Calculations on Bi₂Se₂S [R3m, no. 160] with r²SCAN+rVV10 shifted to the HSE06 gap yield a refractive index n (λ → ∞) of 3.88, an electronic contribution to the dielectric constant of 15.0, a 589 nm refractive index of 5.32, a Δn(λ → ∞) of 0.210, an optical birefringence at 589 nm of 0.578 and a direct optical absorption onset E_onset at 1 μm⁻¹ of 1.43 eV.